DFT results

HfZrMo4 [F-43m], -2% uniaxial strain along [001] by PBE -> density of states within about 0.2 eV of the Fermi energy 0.548 states/eV per atom, strain-induced change in total energy 3.813 meV/atom, uniaxial stress σ (positive in tension) -3.190 GPa
ordered Sc0.75Al0.125In0.125N [P2/m] by revPBE -> calculated E_g^dir 0.619 eV